Task: estimate the DFT-r2SCAN result for ScNi$_2$Ge$_2$Si [I4/mmm].
Answer: average atomic basin volume of scandium from Bader analysis 11.2 Å3, average atomic basin volume of nickel from Bader analysis 14.5 Å3, average atomic basin volume of germanium from Bader analysis 17.3 Å3 and average atomic basin volume of silicon from Bader analysis 15.2 Å3

Task: estimate the r²SCAN+U+rVV10 result for LiV$_3$Cl$_8$ [R$\bar{3}$m].
Answer: average atomic basin volume of lithium from Bader analysis 3.5 Å3, average atomic basin volume of vanadium from Bader analysis 10.5 Å3 and average atomic basin volume of chlorine from Bader analysis 27.6 Å3